Computed values

fluorinated (-111) face of monoclinic-phase ZrO2 carrying 18.0 fluorine atoms per square nanometer, surface Zr atom (bonded to 5 F and 4 O; 2.1 Å below the surface's top heavy atom; one of 3 alike) by PBEsol ΔSCF on r²SCAN+rVV10 geometries (remark: its lab check passed, but had no case like this; the surface is metastable, as it has a lower form; its calibration, in a metal, may not carry over; less sure for a transition metal in a compound) => core-level Zr 3d5/2 binding energy (from the vacuum level, calibrated to one measured line) 189.78 eV